Cu2Mg2Ca3As4 (space group P-3m1), temperature: 300 / Boltzmann equation in PET-MAD, on a structure that the potential relaxed and DFT didn't / coherence (tunnelling) conductivity normalised to total κL at 300 K (BTE, MLIP force constants) 4 % / four-phonon scattering rate normalized to the total rate for heat-carrying phonons at 300 K (BTE with MLP force constants) 7 % / phonon MFP at 50% of cumulative κL at 300 K from the Boltzmann transport equation with an MLIP 19.5 nm
Ca5Au2Cd (space group I4/mcm) / r2SCAN+rVV10 / net spin moment 0.00 μ_B/atom
TiPdBa2O6 (space group Fm-3m) / HSE06 / theoretical min. direct gap 2.18 eV / crystallographic density Dx 6.92 g cm⁻³ / formation energy with respect to competing phases 42 meV/atom
Rb2KPOS3 (space group Cm) / r2SCAN / theoretical min. direct gap 3.60 eV
ordered K0.5Na0.5BeF3 (space group P1) / r2SCAN / ε_inf 1.74
Pb3CaF8 (space group Pm-3m) / r2SCAN / formation enthalpy -2.96 eV per atom
LiF (space group P42/mnm), compare: structure / RPBE against the same structure / RPBE energy relative to the lower-energy structure reported for its trial -33 meV/atom
βII-ZnLi2SiO4 / r2SCAN / net spin moment 0.00 μ_B/atom